Computed values

Within r2SCAN+rVV10, a surface O atom (bonded to Zn, and to Hf of the adsorbate; accepting an H bond from O; 0.6 Å above the adsorbate-free surface's top heavy atom) beside intact adsorbed HfCl4 on hydroxylated wurtzite ZnO(0001), with 5.6 bridging OH per nm² (coverage 0.92 per nm²) (remark: the slab has an unscreened polarization field; a bond of the surface opens) is found to have an oxygen–zinc bond length of 1.96 Å, an O(surface)-Hf(adsorbate) bond distance of 1.84 Å and a H···acceptor distance of the hydrogen bond accepted from O of 1.75 Å.